First-principles data

Formula	Symmetry	Method	Bulk elastic modulus [GPa]
Rb$_2$PdTeO$_5$	Cmcm	DFT-r2SCAN	78
HgCrO$_4$	Cmcm	DFT-r2SCAN	49
TlGa$_3$As$_4$	I-42m	r2SCAN+rVV10	67
double perovskite La$_2$CuRhO$_6$	-	DFT-r2SCAN	166
InSbO4	P2/c	DFT-r2SCAN	179
BaHf$_2$S$_4$	P2$_1$/m	DFT-r2SCAN	63
LaNiZn	P-62m	DFT-r2SCAN	74
Co8Ga	I4/mmm	DFT-r2SCAN	197
GeAs$_2$Se$_4$	P4$_2$/m	r2SCAN+rVV10	16
Sm2TiO5	Pnma	DFT-r2SCAN	143
Rb$_5$Al$_4$Si$_4$	Cmmm	DFT-PBEsol	7
FeCoAl2	I4/mmm	DFT-r2SCAN	158
Li2Mg2Nb5Ir5Zn4Ga2	Imm2	DFT-r2SCAN	180
MgZnAl2As2Te2	P-421m	DFT-r2SCAN	56
NaScSi$_2$O$_6$ pyroxene	-	DFT-r2SCAN	112
Zr3Be2Si2Sb2	P-3m1	DFT-r2SCAN	112